DFT results

r²SCAN run on BaIrSbO₆ in #149 finished: electrons per atom (filled shells, Sb 5p) = 1.0, band centre from the valence band top (filled shells, Sb 5p) = -5.71 eV, electrons per atom (filled shells, O 2p) = 5.0, band centre from the valence band top (filled shells, O 2p) = -3.77 eV
r²SCAN run on Y₂Zr₃Ga₄ in #14 finished: mean Bader charge (Y) = 1.59 e, mean Bader charge (Zr) = 1.19 e, mean Bader charge (Ga) = -1.69 e
r²SCAN+rVV10 run on PbBi₂Se₂S₂ in #166 finished: field gradient Vzz (Pb) = -0.91 ×10²¹ V/m², field gradient's asymmetry (Pb) = 0.00, field gradient Vzz (Bi) = 0.183 ×10²¹ V/m², field gradient's asymmetry (Bi) = 0.00, quadrupole coupling size (Bi) = 1.87 MHz, highest NQR line (Bi) = 0.312 MHz
r²SCAN run on Zr₆P₂O in #12 finished: resistivity times mean free path along worst axis = 43.5 ×10⁻¹⁶ Ω m²
r²SCAN+U run on Rb2CuMgF6 in Pmmm finished: net magnetic moment = 0.00 μB per atom
r²SCAN+U run on BaAgFeF7 in Cc finished: energy above hull = 24 meV/atom, density = 5.01 g/cm³
r²SCAN run on Y₄IrAl in #216 finished: reflectance (450 nm) = 56 %, reflectance (550 nm) = 52 %, reflectance (633 nm) = 45 %, reflectance (650 nm) = 45 %
r²SCAN run on Ba2Ag4Sn3Sb in P-4m2 finished: elastic constant (C11) = 73.4 GPa, elastic constant (C12) = 40.0 GPa, elastic constant (C13) = 46.9 GPa, elastic constant (C33) = 75.2 GPa, elastic constant (C66) = 19.0 GPa
r²SCAN run on La₂Rh₄AuGe₃ in #115 finished: states at Fermi level with spin-orbit coupling = 0.50 per eV per atom
r²SCAN+rVV10 run on NiSeCl in #59 finished: elastic constant (C44) = 18.4 GPa, elastic constant (C55) = 14.8 GPa, elastic constant (C66) = 32.3 GPa
HSE06 run on SrCa2AsCl3 in P4/mmm finished: computed band gap = 2.35 eV
r²SCAN run on Ba₂SnGe in #38 finished: states at the Fermi level per eV per atom of its element (Ba 5d) = 0.29, states at the Fermi level per eV per atom of its element (Sn 5s) = 0.021, states at the Fermi level per eV per atom of its element (Sn 5p) = 0.11, states at the Fermi level per eV per atom of its element (Ge 4s) = 0.022, states at the Fermi level per eV per atom of its element (Ge 4p) = 0.14
r²SCAN+rVV10 run on CsAg3SeS in P3m1 finished: electron mass (in the ab plane) = 0.53 m_e, electron mass (along c) = 0.64 m_e
r²SCAN+rVV10 run on K₆MnS₄ in #186 finished: electron density of states mass = 0.49 m_e, effective density of conduction states at 300 K = 8.7e+18 per cm³, distance to the next conduction band of its spin = 1.05 eV, hole mass = 9.3 m_e, hole density of states mass = 11 m_e, effective density of valence states at 300 K = 8.7e+20 per cm³
r²SCAN+rVV10 run on Cs₃Ce₃MnS₈ in #166 finished: computed whole band gap of the insulating spin = 2.03 eV
HSE06 run on CuGaCrO₄ in #91 finished: computed least direct gap = 2.36 eV